Calculated properties

DD-PBE0 predicts that F_O in low-density a-InGaZnO₄ (5.53 g/cm³) (host O site (original neighbors: Ga 1.86 Å, Zn 1.96 Å, In 2.11 Å), Fermi level: CBM, references: 1/2 F₂, 1/2 O₂) (remark: a learned potential made the glass; not checked against measurements; one site in one model; includes a lasting rearrangement of the glass) has a formation energy (charge -1) of -0.69 eV.
r2SCAN+rVV10//rev-vdW-DF2 gives the reaction Ru(EtCp)* + H* → Ru* + EtCpH* on Ru(10-11) (EtCpH: 1-ethylcyclopentadiene) (remark: the same calculation in rev-vdW-DF2 missed its lab check; the saddle is only one stage's, and another may be higher; DFT didn't follow the whole path) an activation barrier from the separately adsorbed reactants of 2.40 eV.